YScCu2 (110) surface (P4/mmm), 9.4 Å film by HISS (remark: doubtful: it includes the strain energy of another functional's geometry) => surface energy 1.2 J/m²
RuSn4 (110) surface (Ccce), 8.2 Å film by HSE06 (remark: doubtful: it includes the strain energy of another functional's geometry) => surface energy 0.8 J/m²
RhAl4Ge (110) surface (I4_1/amd), 8.4 Å film by SCAN+rVV10 (remark: doubtful: it includes the strain energy of another functional's geometry) => surface energy 1.5 J/m²
CaCoPdGe2 (100) surface (I-4m2), 4.1 Å film by r2SCAN (remark: doubtful: it includes the strain energy of another functional's geometry) => surface energy 1.2 J/m²
CsPtF6 (11-20) surface (R-3m), 12.0 Å film by PBEsol => surface energy 0.1 J/m²
Mg2Cd3STe4 (010) surface (Cm), 6.7 Å film by PET-OMAD-S (machine-learned potential) => surface energy 0.3 J/m²
ZrNi2In5 (100) surface (I4/mmm), 6.5 Å film by r2SCAN => surface energy 1.1 J/m²
Ni6GeTe2 (100) surface (I4mm), 5.5 Å film by PBEsol => surface energy 1.4 J/m²